| formula | symmetry | case | method | elastic strain energy [meV per atom] | average in-plane normal stress (+ tensile, − compressive) [GPa] |
|---|---|---|---|---|---|
| HP-Bi2O3 | P31c | -1.6% biaxial strain in the (10-10) plane | DFT-PBEsol | 2.762 | -1.873 |